DFT results

## matteuccite (NaHSO4·H2O)
r²SCAN results
highest electromechanical coupling k² in the thickness-shear mode: 2.3 %
maximum clamped-film piezoelectric constant e_31,f: 0.18 C/m2
maximum piezoelectric energy-harvesting figure of merit (FOM): 0.86 GPa

## Mg3HgS4 in Pmn2_1
r²SCAN results
highest electromechanical coupling k² in the thickness-shear mode: 6.3 %
maximum clamped-film piezoelectric constant e_31,f: 0.49 C/m2
maximum piezoelectric energy-harvesting figure of merit (FOM): 3.1 GPa

## BaNiF4 in Cmc2_1
r2SCAN+U and HSE06 results
highest electromechanical coupling k² in the thickness-shear mode: 11.7 %
maximum clamped-film piezoelectric constant e_31,f: 0.87 C/m2
maximum piezoelectric energy-harvesting figure of merit (FOM): 6.8 GPa

## NaCaAlF6 in P321
r²SCAN results
highest electromechanical coupling k² in the thickness-shear mode: 0.1 %
maximum clamped-film piezoelectric constant e_31,f: 0.05 C/m2
maximum piezoelectric energy-harvesting figure of merit (FOM): 0.04 GPa

## CrZrNbO6 in P4_2nm
r2SCAN+U and HSE06 results
highest electromechanical coupling k² in the thickness-shear mode: 0.6 %
maximum clamped-film piezoelectric constant e_31,f: 0.41 C/m2
maximum piezoelectric energy-harvesting figure of merit (FOM): 0.54 GPa

## HfZr2Ni4Sb4 in I-42m
r²SCAN results
highest electromechanical coupling k² in the thickness-shear mode: 0.0 %
maximum clamped-film piezoelectric constant e_31,f: 0.03 C/m2
maximum piezoelectric energy-harvesting figure of merit (FOM): 0.01 GPa

## SiSe2 in I-42d
r2SCAN+rVV10 and r2SCAN results
highest electromechanical coupling k² in the thickness-shear mode: 0.3 %
maximum clamped-film piezoelectric constant e_31,f: 0.12 C/m2
maximum piezoelectric energy-harvesting figure of merit (FOM): 0.18 GPa

## CdSb2 in I4_122
r2SCAN+rVV10 and r2SCAN results
highest electromechanical coupling k² in the thickness-shear mode: 0.2 %
maximum clamped-film piezoelectric constant e_31,f: 0.19 C/m2
maximum piezoelectric energy-harvesting figure of merit (FOM): 0.1 GPa

## MnInAlSe4 in I-4
r2SCAN+rVV10 and HSE06 results
highest electromechanical coupling k² in the thickness-shear mode: 1.8 %
maximum clamped-film piezoelectric constant e_31,f: 0.20 C/m2
maximum piezoelectric energy-harvesting figure of merit (FOM): 0.5 GPa

## Sr2NbWN5 in Cmc2_1
r²SCAN results
highest electromechanical coupling k² in the thickness-shear mode: 1.0 %
maximum clamped-film piezoelectric constant e_31,f: 0.75 C/m2
maximum piezoelectric energy-harvesting figure of merit (FOM): 5.4 GPa

## GaSbO4 in I4_1md
r²SCAN results
highest electromechanical coupling k² in the thickness-shear mode: 0.0 %
maximum clamped-film piezoelectric constant e_31,f: 0.04 C/m2
maximum piezoelectric energy-harvesting figure of merit (FOM): 0.02 GPa

## rhombohedral alite (Ca3SiO5)
r²SCAN results
highest electromechanical coupling k² in the thickness-shear mode: 0.2 %
maximum clamped-film piezoelectric constant e_31,f: 0.26 C/m2
maximum piezoelectric energy-harvesting figure of merit (FOM): 0.5 GPa

## SrMg2CrN4 in Pmn2_1
r²SCAN results
highest electromechanical coupling k² in the thickness-shear mode: 13.5 %
maximum clamped-film piezoelectric constant e_31,f: 1.13 C/m2
maximum piezoelectric energy-harvesting figure of merit (FOM): 11.8 GPa

## zinc-blende GaSb in F-43m
r2SCAN+rVV10 and r2SCAN results
highest electromechanical coupling k² in the thickness-shear mode: 0.8 %
maximum clamped-film piezoelectric constant e_31,f: 0.22 C/m2
maximum piezoelectric energy-harvesting figure of merit (FOM): 0.4 GPa

## Ga(IO3)3 in P6_3
r²SCAN results
highest electromechanical coupling k² in the thickness-shear mode: 31.8 %
maximum clamped-film piezoelectric constant e_31,f: 0.18 C/m2
maximum piezoelectric energy-harvesting figure of merit (FOM): 0.32 GPa

## quaternary Heusler TiFeCoAl
r²SCAN results
highest electromechanical coupling k² in the thickness-shear mode: 0.2 %
maximum clamped-film piezoelectric constant e_31,f: 0.40 C/m2
maximum piezoelectric energy-harvesting figure of merit (FOM): 0.34 GPa

## Ag3NbTe4 in P-43m
r2SCAN+rVV10 and r2SCAN results
highest electromechanical coupling k² in the thickness-shear mode: 2.1 %
maximum clamped-film piezoelectric constant e_31,f: 0.16 C/m2
maximum piezoelectric energy-harvesting figure of merit (FOM): 0.35 GPa

## Sr2MgSb2 in Cmc2_1
r2SCAN+rVV10 and r2SCAN results
highest electromechanical coupling k² in the thickness-shear mode: 10.8 %
maximum clamped-film piezoelectric constant e_31,f: 0.76 C/m2
maximum piezoelectric energy-harvesting figure of merit (FOM): 4.2 GPa

## GeV3O9 in Cc
r2SCAN+U and HSE06 results
highest electromechanical coupling k² in the thickness-shear mode: 0.3 %
maximum clamped-film piezoelectric constant e_31,f: 0.11 C/m2
maximum piezoelectric energy-harvesting figure of merit (FOM): 0.14 GPa

## Cu2InAlTe4 in I-42m
r2SCAN+rVV10 and r2SCAN results
highest electromechanical coupling k² in the thickness-shear mode: 0.0 %
maximum clamped-film piezoelectric constant e_31,f: 0.04 C/m2
maximum piezoelectric energy-harvesting figure of merit (FOM): 0.01 GPa

## Ag2NiVS4 in P-42m
r2SCAN+U and HSE06 results
highest electromechanical coupling k² in the thickness-shear mode: 0.4 %
maximum clamped-film piezoelectric constant e_31,f: 0.07 C/m2
maximum piezoelectric energy-harvesting figure of merit (FOM): 0.09 GPa

## YBiV2O8 in I-4m2
r²SCAN results
highest electromechanical coupling k² in the thickness-shear mode: 0.3 %
maximum clamped-film piezoelectric constant e_31,f: 0.52 C/m2
maximum piezoelectric energy-harvesting figure of merit (FOM): 1.0 GPa

## BaZn2(BO3)2 in P2_12_12_1
r²SCAN results
highest electromechanical coupling k² in the thickness-shear mode: 1.0 %
maximum clamped-film piezoelectric constant e_31,f: 0.37 C/m2
maximum piezoelectric energy-harvesting figure of merit (FOM): 1.2 GPa

## hexagonal LaPO4
r²SCAN results
highest electromechanical coupling k² in the thickness-shear mode: 0.0 %
maximum clamped-film piezoelectric constant e_31,f: 0.01 C/m2
maximum piezoelectric energy-harvesting figure of merit (FOM): 0 GPa